Computed values

crystal & case & theory & remark & ΔEB(O 1s, initial state) with respect to the pristine-film O average [eV] & ΔEB(O 1s, initial state) with respect to the same site in the defect-free cell [eV] \\
\hline
amorphous InGaZnO4 of low density (5.24 g/cm³) & O atom (bonded to 2 In and 1 Ga; 3.24 Å from the defect) at an O vacancy holding one H (charge -1; as H on metal; the missing O was bonded to 1 Ga and 2 Zn; nearest metals Zn at 1.3 Å, Zn at 1.6 Å, Ga at 1.7 Å, In at 3.1 Å and Zn at 3.5 Å) & DFT (r2SCAN) & not checked against measurements; a learned potential made the glass; metals trap two of the electrons, and in HSE06 such forms are almost never as stable as charge +1; without the cell's charged background, about 0.2 eV higher per unit of positive charge; with the core hole its sign may differ & -0.53 & -0.09 \\